Computed values

Compound & Space group & Theory & Result \\
\hline
2H graphite (C) & - & rev-vdW-DF2 & wavenumber of the lowest-lying optical phonon at the Brillouin zone centre (negative if imaginary) 46.48 cm^-1 \\
TiSn$_2$S$_6$ & C2/m & PET-OMAD-S+D3(BJ) (machine-learned potential) & wavenumber of the lowest-lying optical phonon at the Brillouin zone centre (negative if imaginary) 43.77 cm^-1 \\
ordered Hg$_{0.4}$Zn$_{0.6}$S & R3m & DFT (PBEsol) & wavenumber of the lowest-lying optical phonon at the Brillouin zone centre (negative if imaginary) 20.88 cm^-1 \\
TiNbGeSi$_3$ & C2 & SevenNet-l3i5 (machine-learned potential) & wavenumber of the lowest-lying optical phonon at the Brillouin zone centre (negative if imaginary) 125.5 cm^-1 \\
TiWGe$_2$Si$_2$ & F222 & PET-OMat-S (machine-learned potential) & wavenumber of the lowest-lying optical phonon at the Brillouin zone centre (negative if imaginary) 104.8 cm^-1 \\
Fe$_2$RhCo & Fm$\bar{3}$m & MACE-MPA-0 (machine-learned potential) & wavenumber of the lowest-lying optical phonon at the Brillouin zone centre (negative if imaginary) 190.4 cm^-1 \\
TlBiSeTe & R3m & DFT (PBEsol) & wavenumber of the lowest-lying optical phonon at the Brillouin zone centre (negative if imaginary) 47.42 cm^-1 \\
PdNi$_3$ & Pmmn & PET-OMat-S (machine-learned potential) & wavenumber of the lowest-lying optical phonon at the Brillouin zone centre (negative if imaginary) 102.1 cm^-1 \\
Cd2HgZn2S5 & R3m & DFT (PBE) & wavenumber of the lowest-lying optical phonon at the Brillouin zone centre (negative if imaginary) 23.13 cm^-1 \\
Sc$_3$InAlN$_5$ & I4mm & PET-OMat-S (machine-learned potential) & wavenumber of the lowest-lying optical phonon at the Brillouin zone centre (negative if imaginary) -136.2 cm^-1 \\
ordered Sb$_2$Se$_{1.5}$Te$_{1.5}$ & C2/m & PET-OMAD-S+D3(BJ) (machine-learned potential) & wavenumber of the lowest-lying optical phonon at the Brillouin zone centre (negative if imaginary) 39.55 cm^-1 \\
Hg$_2$ZnTe$_3$ & Imm2 & DFT (PBE) & wavenumber of the lowest-lying optical phonon at the Brillouin zone centre (negative if imaginary) 24.10 cm^-1 \\
RuCoSi2 & P21 & SevenNet-0 (machine-learned potential) & wavenumber of the lowest-lying optical phonon at the Brillouin zone centre (negative if imaginary) 106.0 cm^-1 \\
PdNi & C2/m & MEAM (force field) & wavenumber of the lowest-lying optical phonon at the Brillouin zone centre (negative if imaginary) 118.3 cm^-1 \\
TiTaGe$_2$Si$_2$ & F222 & PET-OMat-S (machine-learned potential) & wavenumber of the lowest-lying optical phonon at the Brillouin zone centre (negative if imaginary) 111.4 cm^-1 \\
MgCd$_2$SeTe$_2$ & P3m1 & DFT (PBE) & wavenumber of the lowest-lying optical phonon at the Brillouin zone centre (negative if imaginary) 28.29 cm^-1 \\
GeSSe & P3m1 & MACE-MPA-0+D3(BJ) (machine-learned potential) & wavenumber of the lowest-lying optical phonon at the Brillouin zone centre (negative if imaginary) 138.5 cm^-1 \\
Fe$_2$Co$_5$ & C2/m & EAM (force field) & wavenumber of the lowest-lying optical phonon at the Brillouin zone centre (negative if imaginary) 112.9 cm^-1 \\
PbSnI$_6$ & R3 & MACE-MPA-0+D3(BJ) (machine-learned potential) & wavenumber of the lowest-lying optical phonon at the Brillouin zone centre (negative if imaginary) 28.71 cm^-1 \\
ZrTiW$_2$N$_2$ & Amm2 & PET-MAD-S 1.6 (machine-learned potential) & wavenumber of the lowest-lying optical phonon at the Brillouin zone centre (negative if imaginary) -67.23 cm^-1 \\
Ta$_2$NbCN$_2$ & Amm2 & DFT (PBE) & wavenumber of the lowest-lying optical phonon at the Brillouin zone centre (negative if imaginary) 162.4 cm^-1 \\
MgInAlO$_4$ & R3m & DFT (PBEsol) & wavenumber of the lowest-lying optical phonon at the Brillouin zone centre (negative if imaginary) 118.1 cm^-1; average high-frequency dielectric constant 3.642; direction-averaged n(0) 1.908; optical anisotropy Δn (n$_e$ − n$_o$) -0.092 \\
WMoS2Te2 & Cm & PET-OMAD-S+D3(BJ) (machine-learned potential) & wavenumber of the lowest-lying optical phonon at the Brillouin zone centre (negative if imaginary) 135.9 cm^-1 \\
In$_3$Al$_2$NAs$_4$ & R3m & DFT (PBEsol) & wavenumber of the lowest-lying optical phonon at the Brillouin zone centre (negative if imaginary) 30.95 cm^-1 \\
NaAu$_2$CdGe$_2$ & Imm2 & DFT (PBEsol) & wavenumber of the lowest-lying optical phonon at the Brillouin zone centre (negative if imaginary) 41.49 cm^-1 \\
InGa$_2$P$_2$As & Imm2 & DFT (PBE) & wavenumber of the lowest-lying optical phonon at the Brillouin zone centre (negative if imaginary) 65.76 cm^-1 \\
Pd$_5$Cu$_2$ & C2/m & PET-OMat-S (machine-learned potential) & wavenumber of the lowest-lying optical phonon at the Brillouin zone centre (negative if imaginary) 84.81 cm^-1 \\
PtCoOSe & R3m & SevenNet-l3i5 (machine-learned potential) & wavenumber of the lowest-lying optical phonon at the Brillouin zone centre (negative if imaginary) 46.18 cm^-1 \\
WMo$_2$C$_3$ & Cm & PET-OMat-S (machine-learned potential) & wavenumber of the lowest-lying optical phonon at the Brillouin zone centre (negative if imaginary) 202.2 cm^-1 \\
Ca$_2$AgSi & Amm2 & DFT (PBE) & wavenumber of the lowest-lying optical phonon at the Brillouin zone centre (negative if imaginary) 112.6 cm^-1 \\
FePd & P63/mmc & SevenNet-0 (machine-learned potential) & wavenumber of the lowest-lying optical phonon at the Brillouin zone centre (negative if imaginary) 56.10 cm^-1 \\
KSn2AsBr2 & P-6m2 & PET-OMAD-S (machine-learned potential) & wavenumber of the lowest-lying optical phonon at the Brillouin zone centre (negative if imaginary) 42.72 cm^-1 \\